clean monoclinic HfO₂(001) surface, surface Hf atom (bonded to 4 O, and to O of the adsorbate; 0.8 Å below the adsorbate-free surface's top heavy atom) beside intact adsorbed MoO2Cl2, surface coverage 0.95 nm⁻²
functional: HSE06 ΔSCF on r2SCAN+rVV10 geometries
remark: its lab check passed, but had no case like this; the surface is metastable, as it has a lower form; partly dissociated, with a bond stretched by over 18%; at best metastable, as a reacted form is lower; a bond of the surface opens; less sure for a transition metal in a compound
Hf 4f7/2 CLS relative to the substrate component: -0.12 eV